Calculated properties

POF in P2₁, V_O⁰, 36-site supercell | rVV10 | theoretical largest gap near EF 2.889 eV | theoretical E_LUMO − E_HOMO 2.889 eV
ordered HfTa₂Si₁.₅Ge₀.₅ in Amm2 | r²SCAN | average volume per atom 16 Å³/atom
CsCaHF₂ in P4/mmm | r²SCAN | bulk modulus B 43 GPa
ordered Hf₀.₇₅Zr₀.₂₅O₂ in Pmm2, Zrᵢ⁰, 24-site supercell | r²SCAN | theoretical largest gap near EF 2.773 eV | theoretical E_LUMO − E_HOMO 1.256 eV
CoGaGe in F-43m, (110) surface, 7.9 Å film | BEEF-vdW (remark: doubtful: it includes the strain energy of another functional's geometry) | surface energy per unit area 1.1 J m⁻²
Hf₂CrIr in P4/mmm | r²SCAN | total magnetic moment per atom 0.3 μ_B/atom
CaIrSn₃ in I4mm | PET-OMAD-S (machine-learned potential) | average volume per atom 25 Å³/atom
MgBi₂F₁₂ in P1̄, free-standing 2D crystal, 2 layers thick | HSE06+D3 | cleavage energy 0.2 J m⁻²
ordered Pb₂BiI₀.₂₅Br₀.₇₅ in R3̄m | HSE06 (remark: doubtful: it includes the strain energy of another functional's geometry) | energy relative to the composition-weighted average of Pb₂BiI and Pb₂BiBr in their R3̄m forms 3.300 meV per atom
Pd₆NiAl₂, (001)-cut slab, ~12 Å thick ({110} of the parent tetragonal lattice) | PBEsol | E_vac − EF 4.9 eV
Ba₄BiSe₂ in I4₁/amd, V_Bi⁰, 28-site supercell | AM05 (remark: doubtful: the average over energy may be far from the value at the Fermi level itself, and can even change the other way) | near-Fermi-level density of states (DOS, window half-width ≈ 0.4 eV) 0.675 states/eV per atom
Sr2Bi2Cu2S4TeSe in Amm2 | PBEsol | average volume per atom 24 Å³/atom